{"formula": "dissociation step Zn(C2H5)(a) → Zn(a) + C2H5(a) on iridium (111)", "xc": "harmonic transition-state theory on optB88-vdW//rev-vdW-DF2", "remark": "the same calculation in rev-vdW-DF2 missed its lab check on barriers; no saddle, as the path falls straight to the products", "log10 of the forward rate constant in s⁻¹ (200 °C)": 9.0, "log10 of the forward rate constant in s⁻¹ (300 °C)": 9.4, "log10 of the forward rate constant in s⁻¹ (400 °C)": 9.6, "log10 of the backward rate constant in s⁻¹ (300 °C, per site at unit coverages)": 8.7}
{"formula": "Mo(CH3)Cl* fragmentation step giving MoCl* + CH3* on an Mo(110) slab", "xc": "harmonic transition-state theory on RPBE//rev-vdW-DF2", "log10 of the forward rate constant in s⁻¹ (200 °C)": 1.9, "log10 of the forward rate constant in s⁻¹ (300 °C)": 3.8, "log10 of the forward rate constant in s⁻¹ (400 °C)": 5.1, "log10 of the backward rate constant in s⁻¹ (300 °C, per site at unit coverages)": 5.3}